DFT results

Crystal; Symmetry; Method; Result
PtAlSi; F4̄3m; r2SCAN; "density ρ 8.52 g cm⁻³; cohesive energy Ec 5.44 eV/atom; total DOS at the Fermi energy 0.303 per eV per atom"
NaLi2(CN2)(N3); P-1; r²SCAN+rVV10; atomic volume 12 Å³/atom